First-principles data

r2SCAN-D4//ωB97X-D3(BJ) gives the gas-phase dissociative electron attachment e⁻ + AlMe(OMe) → AlMe + OCH3⁻ (remark: not checked against measurements) a 0 K thermochemical limit for the reaction of 2.09 eV.
HSE06 ΔSCF on r2SCAN geometries gives a nearest-neighbor V_O–V_O pair in α-Al2O3 in R-3c (charge 0, atom: O with 4 Al at 1.85 to 1.99 Å, 2.5 Å from the defect) (remark: such values missed their lab check) an O 1s XPS chemical shift relative to the defect-free host of -0.17 eV.
PBEsol + non-self-consistent spin-orbit coupling on rescaled r2SCAN geometries predicts that an isolated 0.7 nm thick (110) slab of Ta in Im-3m (3-layer slab at 300 K, current in the [1-1-1] direction) (remark: not checked against measurements) has a width-normalised ballistic conductance for a chemical potential shift of -0.2 eV of 13.3 G₀/nm, a width-normalised ballistic conductance for a chemical potential shift of -0.1 eV of 12.4 G₀/nm, a width-normalised ballistic conductance for a chemical potential shift of +0.1 eV of 13.0 G₀/nm and a width-normalised ballistic conductance for a chemical potential shift of +0.2 eV of 12.8 G₀/nm.
r2SCAN predicts that a single F-for-O substitution in amorphous-phase InGaZnO4 (charge +1, as a fluoride ion, with F bonded to Ga at 2.04 Å, Ga at 2.13 Å, In at 2.27 Å) (remark: a learned potential made the glass) has a maximum harmonic wavenumber ν̃_max of the defect atoms, host held fixed of 357 cm^-1 and a net charge on that F (Bader partitioning) of -0.80 e.
rev-vdW-DF2//r2SCAN+rVV10 gives the removal of one surface atom as H2O(g) on restructured pre-fluorinated wurtzite ZnO(10-10) carrying F, following adsorption of 6.0 HF nm⁻² (A = 1.34 nm² per surface cell) (remark: not checked against measurements; a rebuilt layer, which a real surface needn't reach; an upper bound) an E_removal (easiest site found, any ligands from the surface) of 2.04 eV.
HISS predicts that a single oxygen vacancy with an added NH unit near the amorphous Al2O3/amorphous InGaZn4O7 heterointerface (0.2 Å into the a-Al2O3 from interface 1) (remark: one site in one model; the passivant doesn't stay bonded at the defect; the same calculation in HSE06 missed its lab check) has a +2/0 trap level above the valence band edge of amorphous InGaZn4O7 of 1.33 eV.
transition-state theory on r2SCAN+rVV10 predicts that the reaction MoCl5 → MoCl4* + Cl* at a full inhibitor layer of 3-hexyne (bound by hexyne → C6H9* + ½ H2; 3.3 per nm²) on clean molybdenum (110) surface (cell footprint 1.54 nm², gas pressure set to 10 Pa) (remark: not checked against measurements; a product has no bond to the surface, and might desorb; each molecule is taken to wait as the bound ion; from a constrained structure, not a true saddle; the adsorbed precursor is ionized, so this holds only at about one per cell; the product can fall back, so it assumes a further step that takes 1 s; the top may be a constrained point on the way into the layer; with estimated vibrations) has a base-10 logarithm of the per-site net rate in s⁻¹ at 250 °C, assuming no competing reactions of 3.9, a base-10 logarithm of the per-site net rate in s⁻¹ at 400 °C, assuming no competing reactions of 1.7 and a base-10 logarithm of the per-site net rate in s⁻¹ at 550 °C, assuming no competing reactions of -1.2.
PBEsol on r2SCAN+rVV10 geometries gives Er-substituted rutile TiO2 (12-f.u. supercell, 2 Er_Ti, 1 oxygen vacancy) (zero-stress geometry in Pm, lowest-energy atomic arrangement found, directions of the perfect rutile cell, taking a ≤ b) (remark: not checked against measurements; the rutile cell can't hold a distortion that may lower it; its symmetry isn't settled) an average Born effective charge of O along the a axis of -2.71 e, an average Born dynamical charge of O along b of -2.71 e and a mean Born effective charge Z*_cc of O of -3.14 e.
a collision-limit estimate on ωB97M(2)//PBE0-D3(BJ) gives the gas-phase reaction Zr(NMe2)3(NEt2) → Zr(NMe2)3 + NEt2 (remark: not checked against measurements) a log10 of the upper limit to the high-pressure-limit rate constant (s⁻¹) at 200 °C of -21.3, a log10 of the upper limit to the high-pressure-limit rate constant (s⁻¹) at 300 °C of -14.2 and a log10 of the upper limit to the high-pressure-limit rate constant (s⁻¹) at 400 °C of -9.1.
r2SCAN with HSE06 band edges gives the Er_Si defect in alpha-Si3N4 in P31c (6c Wyckoff site, 4-fold coordinated by nitrogen at 1.74 Å on average, optimal growth conditions for incorporation, erbium and silicon chemical potentials of -3.09 and -1.6 eV relative to the pure elements) (remark: not converged with the cell's size; the guest's 4f shell is frozen; not checked against measurements) a defect formation energy ΔH_D,q (q = +1, E_F = E_V) of 2.87 eV, a defect formation energy ΔH_D,q (q = 0, E_F = E_V) of 4.34 eV, a defect formation energy ΔH_D,q (q = -1, E_F = E_V) of 5.85 eV and a formation energy for E_F in the middle of the band gap of 2.79 eV.
RPBE//rev-vdW-DF2 gives H transfer from adsorbed SiH2I to the Mo/Si-terminated tetragonal MoSi2(110) surface to give SiHI* and H* a reaction barrier measured from the adsorbed reactant of 0.32 eV.
transition-state theory on r2SCAN+rVV10 gives the etch step *RuF3 + *F → RuF4(g) (the Ru is an adatom, and takes F from the terrace) on Ru(0001) with a terrace F density of 4.0 per nm² (A = 1.01 nm² per surface cell) (remark: not checked against measurements; a higher saddle may lie on the way; a structure isn't fully relaxed; the products lie above the transition state) a lg(k/s⁻¹) for passage over the barrier at 25 °C of 1.8, a lg(k/s⁻¹) for passage over the barrier at 250 °C of 6.4 and a lg(k/s⁻¹) for passage over the barrier at 600 °C of 8.9.
r2SCAN + Landauer transport predicts that Ni-doped Σ5 (210)[001] symmetric tilt grain boundary in fcc Rh (substitutional (Rh replaced), solute loading 6.19 atoms per nm²) (remark: this method missed its lab check on pure metals' clean boundaries; the solute changed the boundary's structure; what a magnetic solute adds depends strongly on the functional; the functionals differ on the solute's moment; may not be converged) has a spin-up areal resistance of 0.922 fΩ m² and a RA of the spin-down channel alone of 0.865 fΩ m².
r2SCAN+rVV10 gives an isolated slab with 8 metal-atom layers built from bulk ferroelectric Pca21 ZrO2 in the (011) orientation (c-axis polarization, 3 NH3 added to each side of the slab, in-plane cell area 38 Å²) (remark: not checked against measurements; it may have no barrier to the lower form; some molecules are loosely bound and turn easily; sensitive to the arrangement of H; only metastable; the k-mesh can miss a band edge) an electron affinity χ of the positively poled surface, referenced to the bulk conduction band minimum of 0.50 eV and a depth of the bulk conduction band minimum below the vacuum level of the negative polar face of 1.33 eV.
CCSD(T)//ωB97X-D3(BJ) gives the gas-phase reaction e + SiFBr → SiBr + F⁺ + 2e (remark: not checked against measurements) a 0 K thermochemical limit for the reaction of 23.58 eV.
RPBE gives Ir (fcc) sigma-9 (114)[1-10] symmetric tilt boundary containing P (solute coverage of one atom per 1.25 nm²) (remark: only its sign in r2SCAN was checked against measurements; the parted cell's thin grains changed as it relaxed) a Rice-Wang change in work of separation per solute atom, solute left in its as-cleaved position (negative if embrittling) of -0.87 eV.
DD-PBE0 on HSE06 geometries gives the Ga_Hf defect in ordered Hf0.5Zr0.5O2 in Pc (polar orthorhombic phase, Hf and Zr in alternate (001) planes, charge -2, spin 1/2, about C1 symmetry, nucleus: Ga with 3 O at 1.96 to 2.12 Å, part of the defect and with the most spin) (remark: this charge is never the stable one; the isotropic part lacks core polarization) an isotropic hf interaction constant a of ⁶⁹Ga of 7601 MHz and an axial hyperfine coupling constant b of ⁶⁹Ga (with A∥ = a + 2b) of 37.8 MHz.
r2SCAN + Boltzmann transport with electron-phonon scattering gives Ni3Sn-type Ni3Zr (remark: this method missed its lab check on Hall coefficients for a constant mean free path; so anisotropic that a polycrystal's value can lie far from the mean) an ordinary low-field Hall coefficient R_H for B ∥ a at 295 K (negative for electrons) of 37.2 ×10⁻¹⁰ m³/C, a low-field ordinary R_H (295 K, H ∥ c) of 79.3 ×10⁻¹⁰ m³/C, an ordinary R_H at 295 K (low-field limit, directional average, negative if electron-like) of 51.2 ×10⁻¹⁰ m³/C and a Hall mobility μ_H limited by electron-phonon scattering (T = 295 K, from orientationally averaged quantities) of 250 cm²/Vs.
HSE06 + Boltzmann transport with a constant mean free path gives La2Rh3Si5 in Ibam (r2SCAN structure, axes c < a < b) (remark: the same calculation in r2SCAN missed its lab check) a Hall carrier concentration n_H at 295 K (from the magnitude of the mean R_H) of 1.52 ×10²² cm⁻³ and a Hall mobility μ_H at 295 K per nanometer of mean free path of 1.64 cm²/Vs.
DLPNO-CCSD(T)/CBS//B3LYP-D4 plus ωB97M-V/SMD solvation predicts that the aqueous reaction H2O + [Si(OH)3(OGa(OH)3)]⁻ → Si(OH)4 + [Ga(OH)4]⁻ (undissociated molecules at 1 mol/L in pure water, no explicit solvent) (remark: checked against only a few measurements) has a G(products) − G(reactants) at 25 °C of 18.6 kJ mol⁻¹.
RPBE on r2SCAN+rVV10 geometries predicts that one Li atom on free-standing monolayer h-BN with a six-atom hole (one ring) (remark: the same calculation in r2SCAN+rVV10 missed its lab check) has a −ΔE_ads at the most stable site, relative to the free atom of 3.29 eV and an energy relative to an adatom on the pristine sheet at its deepest site of -3.35 eV.
HISS gives interstitial H near the Si(001)/Al2O3 interface (0.2 Å into the Si from interface 2, the lower (001) face of Si against Al2O3, bonded to 1 O at charge +1, bonded to 1 Si at charge -1) (remark: one site in one model; the same calculation in HSE06 missed its lab check) a thermodynamic charge-state transition energy (+1/-1) from the top of the silicon valence band of 0.84 eV.
r2SCAN+rVV10//rev-vdW-DF2 predicts that adsorbed OH on Si-terminated Mo3Si(110) (remark: the same calculation in rev-vdW-DF2 missed its lab check) has a ΔE_f [H2O(g)/H2(g) reference] of -0.83 eV.
r2SCAN+rVV10 predicts that SnCl4 adsorbate on non-crystalline HfO2 with an areal density of 6.7 OH groups per nm² (molecular adsorption, coverage 0.84 nm⁻²) (remark: one small patch, and a learned potential made the glass) has a closest bonding distance of adsorbate Cl to surface Hf of 2.77 Å, a closest bonding distance of adsorbate Sn to surface O of 2.11 Å, a shortest donor-H-to-acceptor distance in O-H···Cl hydrogen bonds from the surface of 2.21 Å and a maximum change in Sn–Cl bond length upon adsorption of 0.193 Å.
r2SCAN + a Boltzmann size-effect model predicts that Ni2LuGe2 in I4/mmm (no grain boundaries, completely diffuse surface scattering, orientation average) (remark: not checked against measurements; its bulk resistivity comes from a calculation that missed its lab check) has a resistivity at 295 K for a film thickness of 5 nm of 37.5 μΩ·cm, a resistivity at 295 K for a film thickness of 10 nm of 31.4 μΩ·cm, a resistivity at 295 K for a film thickness of 20 nm of 28.3 μΩ·cm and a resistivity at 295 K for a film thickness of 50 nm of 26.5 μΩ·cm.
r2SCAN-D4//ωB97X-D3(BJ) gives gaseous Cu(acac)(SMe2) (name: (acetylacetonato)(dimethyl sulfide)copper) (remark: not checked against measurements; the double hybrid and the other functionals disagree) a vertical IE of 6.83 eV and an adiabatic ionisation energy of 6.39 eV.
ωB97M-V//ωB97X-D3(BJ) gives gaseous WI6 (name: tungsten hexaiodide) (remark: the neutral has a lower form) a ΔE_relax (cation, neutral geometry → rearranged cation geometry) of -1.77 eV and a change in anion energy upon geometry optimization from the neutral structure of -0.21 eV.
RPBE predicts that a single Cu adatom at an A step (with a square microfacet) of Co(0001) (remark: the same calculation in r2SCAN+rVV10 missed its lab check on barriers) has a migration barrier on the upper terrace, by hopping of 0.067 eV, an activation energy for adatom hopping along the foot of the step of 0.261 eV, an activation energy for hopping down over the step edge, starting at the upper edge of 0.446 eV, a Schwoebel barrier for hopping over the step edge (descent saddle less terrace saddle) of 0.374 eV, a descent saddle-point energy for the exchange mechanism, relative to the upper-edge adsorption site of 0.596 eV and an ES barrier for descent by exchange, E_saddle(step) − E_saddle(terrace) of 0.524 eV.
HSE06-D3(BJ)//r2SCAN+rVV10 predicts that the reaction MeOH → OMe* + H* (dissociative adsorption) on fully dehydroxylated α-quartz SiO2(0001) surface terminated by siloxane bridges (lateral cell size 1.44 nm²) (remark: not checked against measurements) has an E(pre-reaction complex) − E(surface) − E(gas-phase reactant) of -0.23 eV and a reaction energy (from the separated reactants to the product, at the best site found) of 1.87 eV.
LAK on r2SCAN geometries predicts that a Zn atom (bonded to 4 O; 3.89 Å from the defect) at an O vacancy holding one H (charge -1; as H on metal; the missing O was bonded to 3 Ga; nearest metals Ga at 1.9 Å, Ga at 1.9 Å, Ga at 2.3 Å, Zn at 3.2 Å and Ga at 3.3 Å) in amorphous Ga-Zn oxide (Ga:Zn = 2:1) (remark: such values missed their lab check; a learned potential made the glass; metals trap two of the electrons, and in HSE06 such forms are almost never as stable as charge +1) has a ⁶⁷Zn C_Q of 33.9 MHz.
r2SCAN on HSE06 geometries predicts that a vacancy of O in HfSiO4 in I41/amd (charge -1, spin 1/2, about Cs symmetry, nucleus: O with 1 Si at 1.63 Å and 2 Hf at 2.11 to 2.22 Å, 2.22 Å from the atom with the most spin) (remark: this charge is never the stable one) has an eQV_zz/h at the ¹⁷O nucleus of -3.25 MHz and a Voronoi spin population of the atom of 0.060 electrons.
r2SCAN gives AlTi2C in P6_3/mmc a bulk modulus B of 147 GPa. Experiment gives AlTi2C (MAX phase, P63/mmc) a bulk modulus of 144 GPa.